DFT results

crystal, space group, theory, result
Ni1 Pt1 Si4, No. 166, PBEsol, E_form -0.4 eV/atom
Ru4 Si3 Ti1, No. 229, PBEsol, isotropic aggregate V_S 4.024 km/s; Debye temperature (elastic) 573.3 K